Q: What does vdW-DF3-opt2 give for the (010) surface of Sr2AgAl (space group P21/m) (7.0 Å film)?
A: The workfunction is 3.02 eV.